Calculated properties

- zinc molybdate (space group #88), 12 GPa: hybrid DFT (HSE06) computed bandgap 2.98 eV; vs expt.: ZnMoO4 (wolframite, P2/c) at ambient pressure: band gap 3.22 eV